Calculated properties

DFT (r2SCAN) predicts that SrMg₄Ga₂ (space group Cmmm) has a G-modulus of 29 GPa and a Young modulus of 72 GPa.

DFT (r2SCAN) predicts that Ba₃ZrTi₂O₉ (space group P6₃/mmc) has a G-modulus of 79 GPa and a Young modulus of 201 GPa.

DFT (r2SCAN) predicts that BaZnGeSe4 (space group Ama2) has a G-modulus of 16 GPa and a Young modulus of 41 GPa.

DFT (r2SCAN) predicts that Y4Pt3Ga (space group Pmm2) has a G-modulus of 32 GPa and a Young modulus of 87 GPa.

DFT (r2SCAN) gives NiAgSn₂ (space group P-3m1) a G-modulus of 37 GPa and a Young modulus of 97 GPa.

r2SCAN+rVV10 predicts that Ge₂AsTe₆ (space group C2/c) has a G-modulus of 14 GPa and a Young modulus of 37 GPa.

DFT (r2SCAN) gives Ni7Ga3 (space group C2/m) a G-modulus of 79 GPa and a Young modulus of 209 GPa.

In the lab, CuInTe2 (I-42d) shows a Young's modulus of 64 GPa (chalcopyrite, ultrasound). DFT (r2SCAN) predicts that chalcopyrite copper indium telluride has a G-modulus of 22 GPa and a Young modulus of 57 GPa.

DFT (r2SCAN) gives strontium gallate (SrGa₂O₄) (space group P2₁/c) a G-modulus of 38 GPa and a Young modulus of 98 GPa.

r2SCAN+rVV10 predicts that Ag₅Hg (space group Cmmm) has a G-modulus of 28 GPa and a Young modulus of 77 GPa.

DFT (r2SCAN) predicts that Ag₂CdSnTe₂Se₂ (space group Fmm2) has a G-modulus of 13 GPa and a Young modulus of 35 GPa.

r2SCAN+rVV10 predicts that Sr-åkermanite (strontium magnesium disilicate) has a G-modulus of 49 GPa and a Young modulus of 125 GPa.

r2SCAN+rVV10 predicts that CsNi₂In₉ (space group P6/mmm) has a G-modulus of 28 GPa and a Young modulus of 72 GPa.

DFT (r2SCAN) gives La₂PdGa₃ (space group Cm) a G-modulus of 32 GPa and a Young modulus of 83 GPa.

DFT (r2SCAN) gives MgTa₂N₄ (space group Cmcm) a G-modulus of 93 GPa and a Young modulus of 245 GPa.

DFT (r2SCAN) predicts that half-Heusler ScPdSb (space group F-43m) has a G-modulus of 51 GPa and a Young modulus of 132 GPa.